Simulation summary

PBE0-D3(BJ)//ωB97X-D3(BJ) gives the gas-phase dissociative electron attachment e⁻ + Nb(NEt2) → Nb⁻ + NEt2 (remark: not checked against measurements; an atom's spin-orbit lowering may be too small) a thermochemical threshold energy at 0 K of 2.84 eV. rev-vdW-DF2 predicts that the band of the Hf-N stretch of N bonded to two C and Hf (mixed with the rock of CH3 bonded to C; skeletal bend at N bonded to two C and Hf; the highest in wavenumber of 3 such; one mode per cell) at the reacting site after the step O-H* + Hf(NEtMe)4 → O-Hf(NEtMe)3* + HNEtMe on hydroxylated (101) face of α-cristobalite SiO₂ with 4.9 OH nm⁻² present as single silanols (in-plane cell area of 1.6 nm²) (remark: not checked against measurements; the product may have lower forms) has an infrared intensity (per cell, field normal to the surface) of 1.7 km/mol.